Calculated properties

Q: What does r2SCAN+D3(BJ) give for a neutral Li-on-P antisite in KLi<sub>2</sub>PS<sub>4</sub> [I-42m] (pure-element reservoirs, 32-atom supercell) (remark: doubtful: it includes the strain energy of another functional's geometry)?
A: The defect formation energy is 2.98 eV.

Q: What does r2SCAN meta-GGA give for a neutral Ga-on-In antisite (site 1 of 3) in In<sub>3</sub>Ga<sub>2</sub>AlN<sub>6</sub> [Cm] (pure-element reservoirs, 36-atom supercell)?
A: The defect formation energy is -1.31 eV.

Q: What does r2SCAN+D3(BJ) give for a neutral Sn-on-Se antisite (next to 3 Sn) in ordered Sn<sub>0.5</sub>Ge<sub>0.5</sub>Se<sub>2</sub> [P-3m1] (pure-element reservoirs, 24-atom supercell) (remark: doubtful: it includes the strain energy of another functional's geometry)?
A: The defect formation energy is 0.81 eV.

Task: estimate the DFT (PBEsol) result for a neutral Pt vacancy (next to 8 Pt and 4 Ru) in RuPt<sub>4</sub> [I4/mmm] (25-atom supercell, Pt-rich conditions) (remark: doubtful: it includes the strain energy of another functional's geometry).
Answer: defect formation energy 2.14 eV

Q: What does MACE-MPA-0+D3(BJ) (machine-learned potential) give for a neutral As vacancy (next to 4 In) in ordered In<sub>0.75</sub>Ga<sub>0.25</sub>P<sub>0.5</sub>As<sub>0.5</sub> [Pmm2] (pure-element reservoirs, 32-atom supercell)?
A: The defect formation energy is 1.72 eV.

Task: estimate the DFT (PBE) result for a neutral Si-on-Nb antisite in NbMoPd<sub>2</sub>Si<sub>2</sub> [Pmn2<sub>1</sub>] (pure-element reservoirs, 24-atom supercell).
Answer: defect formation energy 2.43 eV

Q: What does DFT (PBE) give for a neutral Al vacancy in LaYAl2O6 [R32] (40-atom cell, from the pure elements)?
A: The defect formation energy is 11.50 eV.

Q: What does DFT (PBE) give for a neutral O vacancy (next to 2 Li and 1 Ta) in ordered LiTa<sub>0.5</sub>Nb<sub>0.5</sub>O<sub>3</sub> [Amm2] (pure-element reservoirs, 30-atom supercell)?
A: The defect formation energy is 5.40 eV.

Task: estimate the SevenNet-l3i5 (machine-learned potential) result for a neutral O vacancy (next to 1 Ge and 2 Sn) in ordered Sn<sub>0.5</sub>Ge<sub>0.5</sub>O<sub>2</sub> [Cmmm] (pure-element reservoirs, 24-atom supercell).
Answer: defect formation energy 3.86 eV

Task: estimate the PBEsol+D3 result for a neutral Te vacancy (site 3 of 5) in ordered Hg<sub>0.8</sub>Zn<sub>0.2</sub>Te [Cm] (pure-element reservoirs, 30-atom supercell) (remark: doubtful: it includes the strain energy of another functional's geometry).
Answer: defect formation energy 1.69 eV

Task: estimate the WC result for neutral C in an interstitial position in ZrCr<sub>2</sub>N<sub>3</sub> [Fmmm] (pure-element reservoirs, 24-atom supercell) (remark: doubtful: it includes the strain energy of another functional's geometry).
Answer: defect formation energy 3.58 eV

Task: estimate the DFT-LDA result for a neutral Si vacancy (site 2 of 5) in ordered Sn<sub>0.0625</sub>Ge<sub>0.0625</sub>Si<sub>0.875</sub> [P-42m] (pure-element reservoirs, 32-atom supercell).
Answer: defect formation energy 2.92 eV